DFT results

- PdSe2Br6 in #2, at a pressure of 1 GPa: r²SCAN+D3(BJ) longest center-to-vertex distance in the Pd coordination polyhedron 2.456 Å, ΔV/V0 -6.931 %
- BaPt2Al2 in #139: SevenNet-0 (machine-learned potential) VRH shear modulus G 16.34 GPa, E_VRH 45.61 GPa, C11 86.33 GPa, C12 52.13 GPa, C13 75.05 GPa, C33 118.8 GPa